Computed values

When RbSc2O3F (P21/m) is calculated with r2SCAN+rVV10, the average volume per atom is 16 Å^3/atom.
When IrCuBe2 (Fm-3m) is calculated with DFT (r2SCAN), the B_0 is 208 GPa.
We ran DFT (r2SCAN) on GaSnPN₄ (I4̄) and found that its crystal density is 5.24 g/cc and its cohesive energy (E_coh) is 4.45 eV atom⁻¹.
We ran HSE06, on r2SCAN+rVV10's cells on antifluorite dipotassium hexachloroplatinate (Fm3̄m) and found that its HSE06 bandgap pressure coefficient dE_g/dP is -94.1 meV per GPa.
We ran hybrid DFT (HSE06) on CsZn₄As₃ (P4/mmm) and found that its calculated band gap E_g is 0.6 eV.
When NiRhAs (P4/nmm) is calculated with DFT (PBE), the shear modulus G is 63 GPa and the elastic modulus is 171 GPa.
We ran DFT (r2SCAN) on Cs2PbI2Cl2 (I4/mmm) and found that its crystal density is 4.25 g/cc and its formation energy with respect to competing phases is -13 meV/atom.
When Na₅Mg₁₂Al₁₂ (I4̄3m) is calculated with DFT (PBEsol), the calculated band gap E_g is 0.0 eV.